Calculated properties

- AsCd₂I (No. 122): DFT-LDA conduction-band effective mass 0.06 m_0